Within r²SCAN+rVV10 with HSE06 band edges, a hexagonal WC(10-10) contact to rhombohedral KYS2(10-14), lattice match 2 (remark: this method failed a lab check: a barrier's change between two metals on one substrate) is found to have an electron Schottky barrier of 1.45 eV and a hole Schottky barrier of 1.80 eV.
Within r²SCAN with HSE06 band edges, Cd on AlSb(110) (remark: this method failed a lab check: a barrier's change between two contacts on one III–V crystal; this method failed a lab check: a barrier's change between two nitrides or other such compounds on Si or Ge) is found to have an electron Schottky barrier of 1.19 eV and a hole Schottky barrier of 0.385 eV.